Computed values

[r2SCAN meta-GGA] PtIrSi2 (space group #26): formation enthalpy = -0.78 eV per atom
[r2SCAN meta-GGA] Sc5YSiSe3S2 (space group #8): formation enthalpy = -1.82 eV per atom